formula, space group, system, method, surface energy σ [J/m²]
BaPt₂As₂, No. 139, (116) slab, r2SCAN, 0.7
Hf₂NiGa₃, No. 8, "(001) slab, ISPIN = 1", r2SCAN, 1.7